1. 211 MAX phase Ti2AlC, Mn incorporated on the Al sublattice, 25% Mn substitution: r2SCAN lattice parameter a 3.043 Å, unit-cell edge length c 13.77 Å, average distance from the dopant site to its 12 nearest neighbors 2.956 Å, relative variation of the volume per atom -0.408 %